Calculated properties

the gas-phase reaction TaCl3(NMe2)2 → TaCl3(NMe2) + NMe2 was studied in PBE0-D3(BJ) (remark: not checked against measurements), where its BDE at 298 K equals 286.0 kJ/mol and its ΔrS(298 K, 1 bar) equals 198 J/(mol K). the gas-phase reaction TaF3Cl2 → TaF3Cl + Cl was studied in ωB97M-V//PBE0-D3(BJ), where its BDE at 298 K equals 398.7 kJ/mol, its Δ$_r$G (298 K, 1 bar) equals 355 kJ/mol, its Δ$_r$G (500 K, 1 bar) equals 324 kJ/mol and its Δ$_r$G (700 K, 1 bar) equals 293 kJ/mol. the gas-phase reaction AsCl2(OtBu) → AsCl2 + OtBu was studied in PBE0-D3(BJ) (remark: not checked against measurements), where its BDE at 298 K equals 288.8 kJ/mol and its ΔrS(298 K, 1 bar) equals 186 J/(mol K). the gas-phase reaction MoCl4(OiPr) → MoCl3(OiPr) + Cl was studied in r2SCAN-D4//PBE0-D3(BJ), where its BDE at 298 K equals 259.3 kJ/mol. Within ωB97M(2)//PBE0-D3(BJ), the gas-phase reaction Ti(NCO)(NMe2)3 → Ti(NMe2)3 + NCO (remark: not checked against measurements) is found to have a BDE at 298 K of 495.7 kJ/mol. the gas-phase reaction ZrCl3(NEtMe) → ZrCl2(NEtMe) + Cl was studied in ωB97M-V//PBE0-D3(BJ) (remark: not checked against measurements), where its BDE at 298 K equals 488.8 kJ/mol, its Δ$_r$G (298 K, 1 bar) equals 450 kJ/mol, its Δ$_r$G (500 K, 1 bar) equals 422 kJ/mol and its Δ$_r$G (700 K, 1 bar) equals 394 kJ/mol. the gas-phase reaction GeCl3(NSi2H6) → GeCl3 + NSi2H6 (NSi2H6: disilylamido) was studied in r2SCAN-D4//PBE0-D3(BJ) (remark: not checked against measurements), where its BDE at 298 K equals 340.0 kJ/mol. Within PBE0-D3(BJ), the gas-phase reaction MgCp(NMe2) → MgCp + NMe2 (remark: not checked against measurements) is found to have a BDE at 298 K of 261.3 kJ/mol and a ΔrS(298 K, 1 bar) of 174 J/(mol K). the gas-phase reaction Ge(Me-amd)2 → Ge(Me-amd) + Me-amd (Me-amd: N,N'-dimethylacetamidinato) was studied in PBE0-D3(BJ) (remark: not checked against measurements), where its BDE at 298 K equals 282.7 kJ/mol and its ΔrS(298 K, 1 bar) equals 199 J/(mol K). Within ωB97M(2)//PBE0-D3(BJ), the gas-phase reaction SiMe(NH2)3 → Si(NH2)3 + Me is found to have a BDE at 298 K of 400.8 kJ/mol. the gas-phase reaction RhCp(CO)(N2) → RhCp(N2) + CO was studied in ωB97M(2)//PBE0-D3(BJ) (remark: not checked against measurements), where its BDE at 298 K equals 232.5 kJ/mol. Within PBE0-D3(BJ), the gas-phase reaction IrCp(CO)(NH3) → IrCp(NH3) + CO (remark: not checked against measurements) is found to have a BDE at 298 K of 291.7 kJ/mol and a ΔrS(298 K, 1 bar) of 175 J/(mol K). the gas-phase reaction GeMe3(SH) → GeMe3 + SH was studied in PBE0-D3(BJ) (remark: not checked against measurements), where its BDE at 298 K equals 346.0 kJ/mol and its ΔrS(298 K, 1 bar) equals 145 J/(mol K). the gas-phase reaction Ni(CO)3(NH3) → Ni(CO)2(NH3) + CO was studied in ωB97M(2)//PBE0-D3(BJ) (remark: this method missed its lab check), where its BDE at 298 K equals 138.4 kJ/mol. Within r2SCAN-D4//PBE0-D3(BJ), the gas-phase reaction V(OMe)4 → V(OMe)3 + OMe (remark: not checked against measurements) is found to have a BDE at 298 K of 361.7 kJ/mol. the gas-phase reaction Ti(C5Me5)(OEt)3 → Ti(C5Me5)(OEt)2 + OEt was studied in ωB97M(2)//PBE0-D3(BJ) (remark: not checked against measurements), where its BDE at 298 K equals 374.6 kJ/mol. the gas-phase reaction P(SiMe3)Cl2 → PCl2 + SiMe3 was studied in CCSD(T)//PBE0-D3(BJ), where its BDE at 298 K equals 282.0 kJ/mol. Within CCSD(T)//PBE0-D3(BJ), the gas-phase reaction GeCl(NH2)3 → GeCl(NH2)2 + NH2 (remark: not checked against measurements) is found to have a BDE at 298 K of 368.6 kJ/mol. the gas-phase reaction Lu(OEt)3 → Lu(OEt)2 + OEt was studied in ωB97M(2)//PBE0-D3(BJ) (remark: not checked against measurements), where its BDE at 298 K equals 432.6 kJ/mol. the gas-phase reaction ZnHBr → ZnH + Br was studied in ωB97M(2)//PBE0-D3(BJ), where its BDE at 298 K equals 402.2 kJ/mol. Within r2SCAN-D4//PBE0-D3(BJ), the gas-phase reaction Ir(Me-amd)(CO)2 → Ir(CO)2 + Me-amd (Me-amd: N,N'-dimethylacetamidinato) (remark: not checked against measurements; spin-orbit coupling is treated only roughly) is found to have a BDE at 298 K of 410.6 kJ/mol. the gas-phase reaction Al(CF3)3 → Al(CF3)2 + CF3 was studied in PBE0-D3(BJ) (remark: not checked against measurements), where its BDE at 298 K equals 288.0 kJ/mol and its ΔrS(298 K, 1 bar) equals 183 J/(mol K). the gas-phase reaction SeBr2 → SeBr + Br was studied in ωB97M-V//PBE0-D3(BJ), where its BDE at 298 K equals 184.1 kJ/mol, its Δ$_r$G (298 K, 1 bar) equals 150 kJ/mol, its Δ$_r$G (500 K, 1 bar) equals 126 kJ/mol and its Δ$_r$G (700 K, 1 bar) equals 102 kJ/mol. Within ωB97M(2)//PBE0-D3(BJ), the gas-phase reaction HfCl3(NCO) → HfCl3 + NCO (remark: not checked against measurements) is found to have a BDE at 298 K of 522.0 kJ/mol. the gas-phase reaction Ti(OMe)3(OEt) → Ti(OMe)2(OEt) + OMe was studied in PBE0-D3(BJ) (remark: not checked against measurements), where its BDE at 298 K equals 371.4 kJ/mol and its ΔrS(298 K, 1 bar) equals 186 J/(mol K). Within PBE0-D3(BJ), the gas-phase reaction SiH2(PH3) → SiH2 + PH3 (remark: not checked against measurements) is found to have a BDE at 298 K of 124.9 kJ/mol and a ΔrS(298 K, 1 bar) of 135 J/(mol K). Within ωB97M-V//PBE0-D3(BJ), the gas-phase reaction Zn(nacnac)2 → Zn(nacnac) + nacnac (nacnac: N,N'-dimethyl-2,4-pentanediiminato) (remark: not checked against measurements) is found to have a BDE at 298 K of 403.7 kJ/mol, a Δ$_r$G (298 K, 1 bar) of 338 kJ/mol, a Δ$_r$G (500 K, 1 bar) of 291 kJ/mol and a Δ$_r$G (700 K, 1 bar) of 244 kJ/mol. Within PBE0-D3(BJ), the gas-phase reaction SiH3(NSi2H6) → SiH3 + NSi2H6 (NSi2H6: disilylamido) (remark: not checked against measurements) is found to have a BDE at 298 K of 435.5 kJ/mol and a ΔrS(298 K, 1 bar) of 182 J/(mol K). Within ωB97M-V//PBE0-D3(BJ), the gas-phase reaction As(NCO)3 → As(NCO)2 + NCO (remark: not checked against measurements) is found to have a BDE at 298 K of 313.8 kJ/mol, a Δ$_r$G (298 K, 1 bar) of 264 kJ/mol, a Δ$_r$G (500 K, 1 bar) of 228 kJ/mol and a Δ$_r$G (700 K, 1 bar) of 193 kJ/mol. Within CCSD(T)//PBE0-D3(BJ), the gas-phase reaction InCl2Br → InClBr + Cl (remark: not checked against measurements) is found to have a BDE at 298 K of 352.0 kJ/mol. Within ωB97M(2)//PBE0-D3(BJ), the gas-phase reaction TiH3 → TiH2 + H (remark: not checked against measurements) is found to have a BDE at 298 K of 249.9 kJ/mol. the gas-phase reaction CrO2Me2 → CrO2Me + Me was studied in ωB97M-V//PBE0-D3(BJ), where its BDE at 298 K equals 219.7 kJ/mol, its Δ$_r$G (298 K, 1 bar) equals 169 kJ/mol, its Δ$_r$G (500 K, 1 bar) equals 136 kJ/mol and its Δ$_r$G (700 K, 1 bar) equals 103 kJ/mol.